DFT-r2SCAN gives KYBeF6 [P2_1/m, #11] a magnetic moment of 0.00 μ_B/atom.